Q: What does r2SCAN meta-GGA give for CuLi3I4 (P-43m, cubic)?
A: The net magnetic moment is 0.00 μB per atom.

Q: What does r2SCAN+D4 give for AsTeCl (Amm2, orthorhombic)?
A: The net magnetic moment is 0.00 μB per atom.

Q: What does r2SCAN meta-GGA give for Cs3Fe4P4O16 (P1, triclinic) (remark: the magnetic order is undecided)?
A: The net magnetic moment is 0.01 μB per atom.

Q: What does r2SCAN+rVV10 give for NbSeS (P63mc, hexagonal) (remark: the magnetic order is undecided)?
A: The net magnetic moment is 0.28 μB per atom.

Task: estimate the r2SCAN+D4 result for NH4Br3 (Pnma, orthorhombic).
Answer: net magnetic moment 0.00 μB per atom

Task: estimate the HSE06 hybrid DFT result for Li2ZnC2O6 (P1, triclinic).
Answer: net magnetic moment 0.00 μB per atom

Task: estimate the DFT (PBE) result for NiNd2BaO5 (Immm, orthorhombic) (remark: 4f moments left out).
Answer: net magnetic moment 0.00 μB per atom

Task: estimate the r2SCAN meta-GGA result for Re2Th2O11 (I4/mmm, tetragonal).
Answer: net magnetic moment 0.00 μB per atom

Q: What does r2SCAN meta-GGA give for Al5Ti3Li2 (Pmma, orthorhombic)?
A: The net magnetic moment is 0.00 μB per atom.

Task: estimate the vdW-DF-cx result for TiSb2S5 (C2/m, monoclinic).
Answer: net magnetic moment 0.00 μB per atom

Task: estimate the r2SCAN meta-GGA result for Ni4O5 (C2/m).
Answer: net magnetic moment 0.22 μB per atom

Task: estimate the r2SCAN meta-GGA result for Zr5C4O (C2/m).
Answer: net magnetic moment 0.00 μB per atom

Task: estimate the r2SCAN meta-GGA result for ZnNiGe (Cmce, orthorhombic).
Answer: net magnetic moment 0.00 μB per atom

Task: estimate the r2SCAN+rVV10 result for K3Si5B11 (Cm, monoclinic).
Answer: net magnetic moment 0.00 μB per atom

Task: estimate the DFT (PBE) result for thiospinel FeCo2S4.
Answer: net magnetic moment 0.00 μB per atom

Q: What does r2SCAN+D4 give for P2H4Cl2 (Cm)?
A: The net magnetic moment is 0.00 μB per atom.